First-principles data

KIn2Sb2 (space group R-3m), spin-orbit: if heavy by the Boltzmann equation for a metal (r2SCAN, scaled by Ziman's formula, with PBEsol's spin-orbit correction) → phonon-limited resistivity at 77 K by Ziman's formula in r2SCAN, with any correction for spin-orbit coupling 21.55 μΩ cm
Sc4RuGa3 (space group P4/mmm) by phonons alone in r2SCAN, at 300 K → mean free path of electrons at 300 K in r2SCAN 12.1 nm
CaIn4Te3 (space group I4/mcm) by HSE06 → density 5.95 g/cm³, energy above competing phases 100 meV/atom
K2Mg3Te4 (space group Pm) by r2SCAN+rVV10 (remark: without LO-TO splitting) → top optical phonon 306 cm-1
cubic CaTiO3 (space group Pm-3m) by Meep, on r2SCAN with the gap of HSE06 → efficiency of a flat lens's zone at 633 nm 43 %
La2HfTiO7 (space group Ima2) by r2SCAN → static permittivity 37.3
(OF2)(SF6) (space group P1) by HSE06+D3 → calculated band gap 6.56 eV
V3CrCoB4 (space group Cm), spin-orbit: if heavy by r2SCAN → resistivity at 300 K of a square wire 8 nm wide in r2SCAN, with any correction for spin-orbit coupling 39.9 μΩ cm
ZnSi7P2 (space group P-4m2), carriers: electrons by HSE06 with spin-orbit coupling where it matters, over all directions → mean electron mass 0.60 m_e
Cs2HfTaON3 (space group Pbca), temperature: 300 by Boltzmann equation in PET-MAD, on a structure that the potential relaxed and DFT didn't → share of the lattice thermal conductivity that is tunnelling between modes at 300 K by the Boltzmann equation in a learned potential 57.78 %, share of the heat-carrying phonons' scattering that is by four-phonon collisions at 300 K by the Boltzmann equation in a learned potential 22.1 %, free path beyond which half of the heat is carried at 300 K by the Boltzmann equation in a learned potential 1.7 nm, lattice thermal conductivity along a at 300 K by the Boltzmann equation in a learned potential 0.96 W/(m K), lattice thermal conductivity along b at 300 K by the Boltzmann equation in a learned potential 1.08 W/(m K), lattice thermal conductivity along c at 300 K by the Boltzmann equation in a learned potential 1.11 W/(m K)
Cd2Hf2(CN2)3N2 (space group R-3m) by r2SCAN, averaged at 300 K, over all directions → mean hole mass 4.04 mₑ
Li6BP(PO4)2 (space group Pm) by HSE06 → calculated band gap 1.58 eV
MgGa2GeN4 (space group Pc) by r2SCAN → lattice thermal conductivity along a at 300 K by the Boltzmann equation in r2SCAN 87.03 W/(m K), lattice thermal conductivity along b at 300 K by the Boltzmann equation in r2SCAN 78.88 W/(m K), lattice thermal conductivity along c at 300 K by the Boltzmann equation in r2SCAN 97.27 W/(m K), free path beyond which half of the heat is carried at 300 K by the Boltzmann equation in r2SCAN 459.6 nm, mean lattice thermal conductivity with one isotope of each element at 300 K by the Boltzmann equation in r2SCAN 94.32 W/(m K), share of the heat-carrying phonons' scattering that is by four-phonon collisions at 300 K by the Boltzmann equation in r2SCAN 2.7 %
MgMn3N (space group Pm-3m) by r2SCAN → density 5.19 g/cm³, energy above competing phases 132 meV/atom, cohesive energy 3.52 eV/atom, states at Fermi level 0.58 per eV per atom
ZnGa2GeN4 (space group I-42m), temperature: 300, mass of: N, mass: 10.0 by Boltzmann equation in the hybrid HSE06, with N's mass set to 10 → mean lattice thermal conductivity at 300 K by the Boltzmann equation in HSE06, with one element's mass changed 103.06 W/(m K), lattice thermal conductivity in its best direction at 300 K by the Boltzmann equation in HSE06, with one element's mass changed 106.74 W/(m K), lattice thermal conductivity in its worst direction at 300 K by the Boltzmann equation in HSE06, with one element's mass changed 101.22 W/(m K), ratio of the best direction's lattice thermal conductivity to the worst's at 300 K by the Boltzmann equation in HSE06, with one element's mass changed 1.05, mean lattice thermal conductivity with one isotope of each element at 300 K by the Boltzmann equation in HSE06, with one element's mass changed 124.11 W/(m K), mean width of the phonons, as a share of their frequency, at 300 K by the Boltzmann equation in HSE06, with one element's mass changed 0.26 %
LaTaO3(TeO3) (space group Pna2_1) by r2SCAN → calculated least direct gap 3.65 eV
Bi2Nb3Te5 (space group I-43m) by HSE06 → calculated band gap 0.93 eV
Li2MgNb4O8 (space group P2/m) by r2SCAN → bulk modulus 167 GPa
Mg2ZnF6 (space group Pnnm), temperature: 300 by Boltzmann equation in r2SCAN → mean lattice thermal conductivity in r2SCAN at 300 K 9.6 W/(m K), lattice thermal conductivity in its worst direction at 300 K by the Boltzmann equation in r2SCAN 6.42 W/(m K), ratio of the best direction's lattice thermal conductivity to the worst's at 300 K by the Boltzmann equation in r2SCAN 2.18, mean width of the phonons, as a share of their frequency, at 300 K by the Boltzmann equation in r2SCAN 1.80 %, share of the lattice thermal conductivity that is tunnelling between modes at 300 K by the Boltzmann equation in r2SCAN 7.00 %
IrBe2Al (space group Fm-3m), (111) slab by PBEsol → work function 4.14 eV
ScVCrGa (space group F-43m) by r2SCAN → density 5.47 g/cm³, energy above competing phases 168 meV/atom, cohesive energy 3.95 eV/atom, states at Fermi level 1.18 per eV per atom
Hf2NH (space group P-3m1) by PBEsol → volume 11.4 Å³/atom
ScTi2W3C6 (space group R3m) by PBEsol → bulk modulus 313 GPa
CaCo4Sn2Sb10 (space group P1) by HSE06 → calculated band gap 0.28 eV